| crystal | symmetry | system | functional | remark | minimum hydrogen ion kinetic energy to reach the recoil threshold for any stable defect [eV] | minimum helium ion kinetic energy to reach the recoil threshold for any stable defect [eV] | minimum boron ion kinetic energy to reach the recoil threshold for any stable defect [eV] | minimum fluorine ion kinetic energy to reach the recoil threshold for any stable defect [eV] | minimum argon ion kinetic energy to reach the recoil threshold for any stable defect [eV] | minimum arsenic ion kinetic energy to reach the recoil threshold for any stable defect [eV] |
|---|---|---|---|---|---|---|---|---|---|---|
| SiC | #186 | recoiling C atom, 4H polytype, on one of the polytype's inequivalent sites, bonded to 4 Si, 192-atom cell at 0 K, kicked about 3° off the line of one of its bonds, towards that neighbour, 3° from pointing at a bonded neighbour, 68° from the c axis, on a line that passes 0.1 Å from the Si atom 1.9 Å ahead | r²SCAN molecular dynamics | not checked against measurements; from the kinematics of one head-on collision with a free atom | 143 | 54.7 | 41.1 | 43.2 | 57.7 | 86.1 |
| Si | Fd-3m | recoiling Si atom, bonded to 4 Si, 144-atom cell at 0 K, kicked about 3° off [-3-1-1], 57° from pointing at a bonded neighbour, on a line that passes 0.2 Å from the Si atom 4.5 Å ahead | r²SCAN molecular dynamics | not checked against measurements; may be too low, as the damage wasn't relaxed; from the kinematics of one head-on collision with a free atom | 161 | 49.5 | 26.9 | 22.4 | 22.3 | 27.2 |